NiPt<sub>4</sub>Zn<sub>5</sub> (P4/mmm, #123) by r²SCAN (remark: metallic, and in good metals electrons carry most of the heat) → bulk over shear modulus 2.71, longitudinal sound speed 4.49 km/s, transverse sound speed 2.23 km/s, mean sound speed 2.50 km/s, Debye temperature 312 K, minimum lattice thermal conductivity 0.87 W/(m K)